Calculated properties

| crystal | symmetry | method | density of states at the Fermi energy [per eV per atom] |
|---|---|---|---|
| La$_{10}$Sb$_3$Se$_7$ | C2/m | r²SCAN+rVV10 | 0.50 |
| BiPaV2O8 | I-4m2 | r2SCAN | 0.12 |